Co2Te3O8 [C2/c], (111) surface
functional: the study of adsorption in HSE06+D4 (starting from r2SCAN's structures)
ΔE_ads(CO) at the HSE06-D4 level: -0.68 eV
ΔE_ads(H2O) at the HSE06-D4 level: -0.92 eV
ΔE_ad(CO) − ΔE_ad(H2O) from D4-corrected HSE06: 0.24 eV

delafossite copper(I) aluminate [R-3m], (01-12) surface
functional: the study of adsorption in HSE06+D4 (starting from r2SCAN's structures)
ΔE_ads(CO) at the HSE06-D4 level: -0.44 eV

NdGaSb2 [I-42d], (001) surface, slab: large
functional: the study of adsorption in HSE06+D4 (starting from r2SCAN's structures)
ΔE_ads(CO) at the HSE06-D4 level: -0.80 eV

MgSiAsP [Cc], (0 1 0) surface, slab: large
functional: the study of adsorption in HSE06+D4 (starting from r2SCAN's structures)
ΔE_ads(CO) at the HSE06-D4 level: -0.61 eV